ordered SrGe0.5Si0.5 (Amm2) by r2SCAN → bare Drude plasma energy 2.34 eV, minimum unscreened ħω_p over polarizations 1.44 eV, energy of the lowest-lying plasmon 11.94 eV, absorptance averaged over the solar spectrum in the opaque limit 63 %, visible light transmittance of a 10 nm film 32 %, width of the photon-energy range with hyperbolic dispersion 0.00 eV
YRh4B (P6/mmm) by r2SCAN → bare Drude plasma energy 4.46 eV, minimum unscreened ħω_p over polarizations 3.90 eV, energy of the lowest-lying plasmon 22.23 eV, plasmonic quality factor −ε1/ε2 at 633 nm 0.30, absorptance averaged over the solar spectrum in the opaque limit 35 %, visible light transmittance of a 10 nm film 18 %
Y6SiTe3S2 (C2/m) by r²SCAN+rVV10 → bare Drude plasma energy 3.52 eV, minimum unscreened ħω_p over polarizations 2.39 eV, energy of the lowest-lying plasmon 16.43 eV, absorptance averaged over the solar spectrum in the opaque limit 57 %, visible light transmittance of a 10 nm film 49 %, width of the photon-energy range with hyperbolic dispersion 0.61 eV
ordered Sr0.5Ca0.5Si2 (I-4m2) by r2SCAN → bare Drude plasma energy 3.91 eV, minimum unscreened ħω_p over polarizations 3.00 eV, energy of the lowest-lying plasmon 14.35 eV, plasmonic quality factor −ε1/ε2 at 633 nm 0.33, absorptance averaged over the solar spectrum in the opaque limit 42 %, visible light transmittance of a 10 nm film 42 %
TmAu3 (Pmmn) by r2SCAN → bare Drude plasma energy 5.19 eV, minimum unscreened ħω_p over polarizations 4.63 eV, energy of the lowest-lying plasmon 12.59 eV, plasmonic quality factor −ε1/ε2 at 633 nm 0.57, absorptance averaged over the solar spectrum in the opaque limit 35 %, visible light transmittance of a 10 nm film 33 %
BaPd2P2 (P4/mmm) by r2SCAN → bare Drude plasma energy 4.47 eV, minimum unscreened ħω_p over polarizations 3.46 eV, energy of the lowest-lying plasmon 12.58 eV, absorptance averaged over the solar spectrum in the opaque limit 54 %, visible light transmittance of a 10 nm film 52 %, width of the photon-energy range with hyperbolic dispersion 0.00 eV
ordered BaGa1.5Al0.5 (Cm) by r2SCAN → bare Drude plasma energy 2.12 eV, minimum unscreened ħω_p over polarizations 1.62 eV, energy of the lowest-lying plasmon 11.48 eV, absorptance averaged over the solar spectrum in the opaque limit 43 %, visible light transmittance of a 10 nm film 15 %, width of the photon-energy range with hyperbolic dispersion 0.00 eV
AuIn4 (Ccce) by r2SCAN → bare Drude plasma energy 6.59 eV, minimum unscreened ħω_p over polarizations 6.14 eV, energy of the lowest-lying plasmon 10.72 eV, plasmonic quality factor −ε1/ε2 at 633 nm 1.4, absorptance averaged over the solar spectrum in the opaque limit 18 %, visible light transmittance of a 10 nm film 15 %
Y4CuS3 (Cmmm) by r2SCAN → bare Drude plasma energy 3.14 eV, minimum unscreened ħω_p over polarizations 2.87 eV, energy of the lowest-lying plasmon 13.03 eV, plasmonic quality factor −ε1/ε2 at 633 nm 0.22, absorptance averaged over the solar spectrum in the opaque limit 50 %, visible light transmittance of a 10 nm film 46 %
Ti5In2C3 (R-3m) by r2SCAN → bare Drude plasma energy 3.38 eV, minimum unscreened ħω_p over polarizations 1.47 eV, energy of the lowest-lying plasmon 15.72 eV, absorptance averaged over the solar spectrum in the opaque limit 48 %, visible light transmittance of a 10 nm film 24 %, width of the photon-energy range with hyperbolic dispersion 0.00 eV
Sr2CuAu4Si3 (P-4m2) by r2SCAN → bare Drude plasma energy 4.64 eV, minimum unscreened ħω_p over polarizations 3.45 eV, energy of the lowest-lying plasmon 13.08 eV, plasmonic quality factor −ε1/ε2 at 633 nm 0.10, absorptance averaged over the solar spectrum in the opaque limit 41 %, visible light transmittance of a 10 nm film 29 %
Nb4CoNi (I422) by r2SCAN → bare Drude plasma energy 3.50 eV, energy of the lowest-lying plasmon 10.03 eV, plasmonic quality factor −ε1/ε2 at 633 nm 0.21, absorptance averaged over the solar spectrum in the opaque limit 35 %, visible light transmittance of a 10 nm film 16 %, width of the photon-energy range with hyperbolic dispersion 0.00 eV
Ba2Au3Zn4In (P-4m2) by r2SCAN → bare Drude plasma energy 4.10 eV, minimum unscreened ħω_p over polarizations 2.88 eV, energy of the lowest-lying plasmon 9.19 eV, plasmonic quality factor −ε1/ε2 at 633 nm 0.64, absorptance averaged over the solar spectrum in the opaque limit 33 %, visible light transmittance of a 10 nm film 29 %
La4Ni2In5 (P2/m) by r2SCAN → bare Drude plasma energy 3.38 eV, minimum unscreened ħω_p over polarizations 2.79 eV, energy of the lowest-lying plasmon 11.65 eV, plasmonic quality factor −ε1/ε2 at 633 nm 0.29, absorptance averaged over the solar spectrum in the opaque limit 39 %, visible light transmittance of a 10 nm film 28 %
VCrRhIr (Pmmm) by r2SCAN → bare Drude plasma energy 4.15 eV, minimum unscreened ħω_p over polarizations 3.88 eV, energy of the lowest-lying plasmon 12.21 eV, plasmonic quality factor −ε1/ε2 at 633 nm 0.09, absorptance averaged over the solar spectrum in the opaque limit 32 %, visible light transmittance of a 10 nm film 10 %
YMg5Au2 (Immm) by r2SCAN → bare Drude plasma energy 5.70 eV, minimum unscreened ħω_p over polarizations 5.56 eV, energy of the lowest-lying plasmon 10.32 eV, plasmonic quality factor −ε1/ε2 at 633 nm 0.92, absorptance averaged over the solar spectrum in the opaque limit 27 %, visible light transmittance of a 10 nm film 28 %
Pt9Zn2Sb (P4/mmm) by r2SCAN → bare Drude plasma energy 3.80 eV, minimum unscreened ħω_p over polarizations 2.82 eV, energy of the lowest-lying plasmon 22.96 eV, absorptance averaged over the solar spectrum in the opaque limit 38 %, visible light transmittance of a 10 nm film 12 %, width of the photon-energy range with hyperbolic dispersion 0.00 eV
MgZn2-type ThTc2 by r2SCAN → bare Drude plasma energy 3.76 eV, minimum unscreened ħω_p over polarizations 2.56 eV, energy of the lowest-lying plasmon 11.70 eV, plasmonic quality factor −ε1/ε2 at 633 nm 0.15, absorptance averaged over the solar spectrum in the opaque limit 33 %, visible light transmittance of a 10 nm film 11 %
SrPdAl5 (P4/mmm) by r2SCAN → bare Drude plasma energy 5.09 eV, minimum unscreened ħω_p over polarizations 3.70 eV, energy of the lowest-lying plasmon 13.99 eV, plasmonic quality factor −ε1/ε2 at 633 nm 0.12, absorptance averaged over the solar spectrum in the opaque limit 38 %, visible light transmittance of a 10 nm film 17 %
La3BiTe2 (Cmmm) by r²SCAN+rVV10 → bare Drude plasma energy 3.88 eV, minimum unscreened ħω_p over polarizations 3.59 eV, energy of the lowest-lying plasmon 10.51 eV, absorptance averaged over the solar spectrum in the opaque limit 61 %, visible light transmittance of a 10 nm film 56 %, width of the photon-energy range with hyperbolic dispersion 0.00 eV
FePd5Cu4 (P4/mmm) by r2SCAN → bare Drude plasma energy 4.93 eV, plasmonic quality factor −ε1/ε2 at 633 nm 0.54, absorptance averaged over the solar spectrum in the opaque limit 35 %, visible light transmittance of a 10 nm film 24 %, width of the photon-energy range with hyperbolic dispersion 0.00 eV, average interband dielectric loss factor ε″ over the 800–2500 nm band 40
V4InGeN2 (P-6m2) by r2SCAN → bare Drude plasma energy 2.79 eV, minimum unscreened ħω_p over polarizations 1.74 eV, energy of the lowest-lying plasmon 15.43 eV, absorptance averaged over the solar spectrum in the opaque limit 44 %, visible light transmittance of a 10 nm film 27 %, width of the photon-energy range with hyperbolic dispersion 0.00 eV
Zr2Pd9In (P4/mmm) by r2SCAN → bare Drude plasma energy 3.06 eV, minimum unscreened ħω_p over polarizations 2.79 eV, energy of the lowest-lying plasmon 9.24 eV, absorptance averaged over the solar spectrum in the opaque limit 43 %, visible light transmittance of a 10 nm film 10 %, width of the photon-energy range with hyperbolic dispersion 0.00 eV
La3MgAg4 (P4/mmm) by r2SCAN → bare Drude plasma energy 3.42 eV, minimum unscreened ħω_p over polarizations 3.23 eV, energy of the lowest-lying plasmon 10.73 eV, plasmonic quality factor −ε1/ε2 at 633 nm 0.40, absorptance averaged over the solar spectrum in the opaque limit 38 %, visible light transmittance of a 10 nm film 34 %